First-principles data

Within HSE06 on r2SCAN geometries, a Ga atom (bonded to 4 O; 3.46 Å from the defect) at an O vacancy holding two H (charge +2; as one H on metal and a hydroxyl; the missing O was bonded to 2 In and 2 Zn; nearest metals Zn at 1.9 Å, Zn at 2.0 Å, In at 2.3 Å, In at 2.7 Å and Ga at 3.5 Å) in amorphous InGaZnO<sub>4</sub> with a low mass density of 5.24 g cm⁻³ (remark: such values missed their lab check; a learned potential made the glass) is found to have a quadrupole interaction constant C_Q of the ⁷¹Ga nucleus of 17.2 MHz.